Computed values

O5TiW (Pmm2); HSE06 hybrid DFT; calculated maximum gap around the Fermi energy: 1.544 eV; calculated gap between the highest occupied and lowest unoccupied levels: 1.544 eV